First-principles data

PBEsol on HSE06 geometries gives an O-on-As substitution in zinc-blende gallium arsenide in F4̄3m, cubic (charge 0, spin 1/2, about C3v symmetry, nucleus: As with 4 Ga at 2.45 to 2.46 Å, 6.21 Å from the atom with the most spin, mean of 3 alike) (remark: this charge is never the stable one) a quadrupole coupling eQVzz/h of ⁷⁵As of -3.40 MHz and a net spin on the atom (in its Voronoi cell) of 0.017 electrons.